Simulation summary

Task: estimate the r2SCAN with HSE06 band edges result for Mn on Zn's site in Sr2ZnMoO6 (I4/m) (in the growth that favours it most).
Answer: energy of formation for net charge 0 with the electron chemical potential at the VBM 0.11 eV

Task: estimate the r2SCAN with HSE06 band edges result for the O<sub>i</sub> defect in brookite O<sub>2</sub>Ti (Pbca) (growth conditions giving the lowest defect formation energy) (remark: further charges may be stable).
Answer: energy of formation for net charge +4 with the electron chemical potential at the VBM -0.85 eV, energy of formation for net charge +3 with the electron chemical potential at the VBM -0.40 eV and energy of formation for net charge +2 with the electron chemical potential at the VBM 0.55 eV